DFT results

Ir(111) (clean surface), surface Ir atom (bonded to 9 Ir, and to Al of the adsorbate; level with the adsorbate-free surface's top heavy atom) beside intact adsorbed AlCl3, adsorbed at an areal density of 0.98/nm² | r²SCAN+rVV10 | d<sub>min</sub>(Ir–Ir) 2.68 Å | Ir-Ir bond length (max) 2.78 Å | Ir(surface)-Al(adsorbate) bond distance 2.43 Å